According to PBEsol on r2SCAN geometries, substitutional V on the Hf site in amorphous Hf41Si11N48 (averaged over sites) (remark: not checked against measurements; a learned potential made the glass; sites were chosen for an easy hop of the host's atom) has a ΔE‡ for the hop into a neighboring Hf vacancy of 1.03 eV.
According to PBEsol on rescaled r2SCAN geometries, Cl(i) in titanium (Ti) (P63/mmc) (lowest-energy site, Cl coordinated by 6 Ti, Cl from HCl with H2 released) (remark: not checked against measurements) has a heat of solution without zero-point correction of 0.22 eV and a solution energy including r2SCAN zero-point energy of 0.23 eV.
According to r2SCAN+rVV10//rev-vdW-DF2, CF2C(O)CC(CF)O* dissociating to CC(O)CC(CF2)O* + F* on Al/Cu-terminated η2-CuAl(001) (b < c < a) (remark: the same calculation in rev-vdW-DF2 missed its lab check; no saddle, as the path falls straight to the products; the top lies below the separated reactants or products) has a top of the proposed energy profile, referenced to the adsorbed reactant of -0.05 eV.
According to r2SCAN+rVV10//rev-vdW-DF2, the reaction Rh(Me-amd)(CO)2* → Rh(CO)2* + Me-amd* on Rh(111) precovered with 10.2 O per nm² (1.57 nm² cell, Me-amd: N,N'-dimethylacetamidinate) (remark: the same calculation in rev-vdW-DF2 missed its lab check on clean surfaces' barriers; DFT didn't follow the whole path; the slab's lower magnetic state isn't used) has a reaction barrier measured from the adsorbed reactant of 1.07 eV and an apparent activation barrier, referenced to the gas-phase reactant of -1.54 eV.
According to ωB97M-V/SMD//B3LYP-D4, the aqueous cleavage of the Mo-O bond of MoO2(OH)-OMoO2OH (a cluster model of MoO3) by acetic acid (3 further explicit waters, etchant at 1 mol/L, a path on which the metal first binds the new group) (remark: this method missed its lab check; includes the metal's uptake of water; the metal may hold too few waters; forms with a further bridge, which can be much lower, were left out) has a relative electronic energy of intermediate 3 (bond intact, new non-water group bound to the metal) vs. separated reactants of -66.9 kJ mol⁻¹ and a relative electronic energy of the product complex (separated reactants set to zero) of -60.9 kJ mol⁻¹.
According to r2SCAN meta-GGA, the recoil ejection of H from the surface of H-modified Si(100) (3.4 H atoms/nm² added to the clean p(2×2) buckled-dimer surface) (outermost H coordinated to 1 Si of the surface, kicked straight out along the normal, lateral cell area 1.18 nm², 0 K) (remark: this method missed its lab check on differences between elements' cohesive energies) has a single-point removal energy of neutral H with no geometry optimization of 3.50 eV.
According to r2SCAN meta-GGA, an O atom (bonded to 1 In and 2 Ga; 3.88 Å from the defect) at an O vacancy (charge +2; the missing O was bonded to 1 In and 2 Ga; nearest metals Ga at 1.9 Å, In at 2.2 Å, Ga at 2.3 Å, Ga at 3.2 Å and Ga at 3.3 Å) in amorphous indium-gallium oxide (1:5 In:Ga) (remark: not checked against measurements; a learned potential made the glass; without the cell's charged background, about 0.2 eV higher per unit of positive charge; with the core hole its sign may differ) has an initial-state chemical shift of the O 1s binding energy from its mean in the defect-free film of 0.10 eV and an initial-state O 1s core-level binding energy shift relative to the same atom in the defect-free structure of -0.03 eV.
According to HSE06 hybrid DFT, a Si atom (bonded to 3 O at 1.65 to 1.72 Å; 1.5 Å from the defect's centre; 5.5 Å into the amorphous SiO2 from the interface) at an O vacancy (charge 0; 4.6 Å into the amorphous SiO2 from the interface) in a stack of SiO2 on (1-100)-oriented SiC (4H polytype) (remark: one small model of the interface) has a ground-state IAO charge of Si of 1.39 e.
According to rev-vdW-DF2//r2SCAN+rVV10, the reaction HF(g) → HF(surface, split or whole) on (0001) surface of α-Al2O3 with 7.3 HF per nm² adsorbed on the clean surface (1.37 nm² supercell) (remark: not checked against measurements; a rebuilt layer, which a real surface needn't reach) has a mean energy change of the reaction on going from 5.1 nm⁻² to this coverage of -1.75 eV.
At the r2SCAN meta-GGA level, Ni on Ga's site in zinc-blende GaP (F-43m) (net spin 2 μB at charge -1 and 1 μB at charge -2) (remark: such energies were too low in their lab check) shows a vertical luminescence energy for conduction-band electron capture, initial defect charge -1 of 0.37 eV, an optical ionization energy (vertical) for electron detrapping from charge -2 of 0.68 eV, a vertical PL energy, valence band hole captured by the defect at q = -2 of 1.16 eV and a vertical photoionization energy for hole emission from charge state -1 of 1.48 eV.
According to PBEsol on r2SCAN+rVV10 geometries, a freestanding (001)-oriented antipolar Pbca ZrO2 thin film with a thickness of 6 cation layers (orientation given for a 10.1 × 5.3 × 5.1 Å bulk cell, uncapped, yttrium doping in the second cation plane, 2 Y in place of Zr with 1 oxygen vacancy per 53 Å² cell) (remark: not checked against measurements) has an E_sol vs. Y2O3 (bixbyite, consumed) and ZrO2 (monoclinic, released) of -0.276 eV per Y and a change in E_vac(dopant side) − E_vac(far side) due to doping of 1.02 eV.
According to DFT (PBEsol), layer-doped Pca21 HfO2 (La cation fraction 6.25%, adjacent cation planes parallel to the ab plane filled in succession, charge compensated by vacancies on 1.56% of the O sublattice) (unstressed Hf30La2O63 supercell, single-domain, long axis labelled 1, positive 3 along the polarization relative to the fluorite parent phase) (remark: not checked against measurements) has an elastic constant C44 of 84 GPa, an elastic constant C55 of 83 GPa and an elastic constant C66 of 117 GPa.
According to r2SCAN meta-GGA, Fe diffusing by the vacancy mechanism in vanadium aluminium carbide (V2AlC) (P63/mmc) (substitutional on the Al site, paired with V_Al) has a magnetic moment of Fe in the lowest-energy state of 2.88 μB, a ΔV_rel (ground state) of -2.0 Å3, a minimum Fe-V distance in the ground state of 2.71 angstrom and a minimum Fe-Al distance in the ground state of 2.82 angstrom.
At the HSE06 on r2SCAN geometries level, a Ga atom (bonded to 4 O; 2.90 Å from the defect) at interstitial H (charge -1; as H on metal; nearest metals Ga at 1.6 Å, Ga at 2.9 Å, In at 2.9 Å, In at 3.0 Å and Ga at 3.2 Å) in amorphous indium-gallium oxide (3:1 In:Ga) (remark: such values missed their lab check; a learned potential made the glass; usually not the lowest form at this charge) shows a C_Q (e²qQ/h) of ⁷¹Ga of 16.1 MHz.
According to optB86b-vdW on r2SCAN geometries, Cd(Ru) in RuTi (Pm-3m) (remark: not checked against measurements) has a heat of solution of cadmium (references: bulk Cd and bulk Ru) of 2.49 eV.
At the PBEsol on HSE06 geometries level, the Zr(Al)-Y(Al) associate in wurtzite aluminium nitride (charge -1, spin 1, about Cs symmetry, nucleus: Al with 4 N at 1.86 to 1.94 Å, 3.31 Å from the atom with the most spin) (remark: sensitive to the k-mesh) shows an e²qQ/h of ²⁷Al of 5.48 MHz and a Voronoi spin population of the atom of 0.009 electrons.
According to HSE06-D3(BJ)//r2SCAN+rVV10, the ligand transfer F* + SiCl4 → Cl* + SiFCl3, which hands Cl to a top Al atom (originally bonded to 5 F) on α-AlF3(01-12) at its fivefold site (1.92 nm² cell) (remark: not checked against measurements; the ligand ends on another atom) has a ΔE (most strongly bound state found → separated products) of 1.08 eV.
At the HSE06 on r2SCAN geometries level, an O atom (bonded to 1 In, 1 Ga and 1 Zn; to 1 In, 1 Ga and 2 Zn without the defect; 2.91 Å from the defect) at an O vacancy holding two H (charge +2; as one H on metal and a hydroxyl; the missing O was bonded to 1 In and 2 Zn; nearest metals Zn at 1.9 Å, Zn at 2.0 Å, In at 2.1 Å, In at 3.3 Å and Ga at 3.4 Å) in amorphous indium gallium zinc oxide with an atomic ratio of In:Ga:Zn = 3:1:2 (remark: such values missed their lab check; a learned potential made the glass) shows a C_Q (e²qQ/h) of ¹⁷O of 4.69 MHz.
According to DFT (PBEsol), the band of the C-H stretch of CH2 bonded to C and N (the higher in wavenumber of 2 such; one mode per cell) at the reacting site before the step O-Hf(NEtMe)(OH)2* + H2O → O-Hf(OH)3* + HNEtMe (earlier: Hf(NEtMe)4 binds at O-H and loses NEtMe as HNEtMe, then H2O replaces the grafted group's NEtMe with OH, releasing HNEtMe (twice)) on hydroxylated (101) face of α-cristobalite SiO2 with 4.9 OH nm⁻² present as single silanols (1.6 nm² surface cell) (remark: not checked against measurements) has an infrared band strength per cell for out-of-plane polarisation of 0.0 km/mol.
At the r2SCAN+rVV10 level, the etch step *Zr + *OH + HF(g) + H2O(g) → *Zr-F + H2O(g) + H2O(g) (HF turning OH into H2O, with H2O as the proton's relay) on hydroxylated monoclinic ZrO2(-111) carrying 2.3 on-top (terminal) OH, 2.3 bridging OH and 2.3 H2O per square nanometre (cell area 1.33 nm²) (remark: not checked against measurements; no saddle was found; the barrier from the intact adsorbed state is unknown) shows an activation energy E_a referenced to the path's starting point of 0.00 eV.
According to HISS, Re on Zn's site in wurtzite ZnO (P63mc) (net spin 2 μB at charge +3 and 3 μB at charge +2) has a configuration coordinate displacement ΔQ for the +3/+2 transition of 3.80 amu^½ Å and a ΔR_max between charge states +3 and +2 of 0.23 angstrom.
According to PBE0-D3(BJ)/SMD//B3LYP-D4, Sc–O bond cleavage in ScCl2(H2O)-OSc(OH)2(H2O) (a cluster model of Sc2O3) by HCl in aqueous solution (alternative to the lowest reaction path found, bond from metal to entering group formed first, 3 extra explicit waters, c(etchant) = 1 mol/L, etchant fragments already together) (remark: this method missed its lab check; the metal has fewer neighbors than in many solids, so may react far more easily than its film; the metal may hold too few waters; ωB97M-V's barriers on metals are below measured ones; forms with a further bridge, which can be much lower, were left out) has a Gibbs energy of activation at 25 °C taken as the largest increase from the reactants or any preceding minimum of 53.1 kJ mol⁻¹.
At the HSE06 hybrid DFT level, F on O's site in amorphous In-Ga-Zn oxide (In:Ga:Zn = 1:3:2) (at an O site originally bonded to Ga at 1.87 Å, In at 2.07 Å, In at 2.07 Å) (remark: a learned potential made the glass; not checked against measurements; one site in one model) shows a Fermi level, counted upwards from the conduction band minimum, at which the ion takes two electrons and parts into a neutral O vacancy and a distant ion (charge +1) of 0.10 eV.
At the r2SCAN meta-GGA level, an O atom (bonded to 1 Ga and 2 Zn; 3.81 Å from the defect) at an O vacancy (charge +2; the missing O was bonded to 1 Ga and 2 Zn; nearest metals Zn at 1.8 Å, Ga at 1.9 Å, Zn at 2.2 Å, Ga at 3.1 Å and Zn at 3.4 Å) in amorphous gallium-zinc oxide (1:2 Ga:Zn) (remark: such values missed their lab check; a learned potential made the glass; includes a lasting rearrangement of the glass) shows a C_Q (e²qQ/h) of ¹⁷O of 4.81 MHz and a η_Q of 0.76.